Compound  System  Method  Remark  Increase in infrared intensity per cell (equivalent single line of the same height) [km/mol]
H/Si(110) (H-capped everywhere but the reacting site)  gain peak (mostly the Si-H stretch of SiH bonded to three Si) in the infrared difference spectrum (after less before, reacting groups only, field normal to the surface, 20 cm-1 line width) of the step SiHCl3(g) → SiHCl2* + Cl* (at two bonded surface atoms (bare Si and bare Si)), in-plane cell area of 1.3 nm²  r²SCAN+rVV10  not checked against measurements; this method's intensities are noisy on Si and Ge, and weak ones by twofold or more; the product may have lower forms  14
SiO2 (amorphous, surface OH: 4.1 nm⁻²)  gain peak (mostly the O-H stretch of hydrogen-bonded OH bonded to Si; the higher in wavenumber of 2 such) in the infrared difference spectrum (after less before, reacting groups only, field normal to the surface, 20 cm-1 line width) of the step O-H* + Hf(NEtMe)4 → O-Hf(NEtMe)3* + HNEtMe, in-plane cell area of 1.5 nm²  r²SCAN+rVV10  not checked against measurements; one small patch, and a learned potential made the glass; the product may have lower forms  18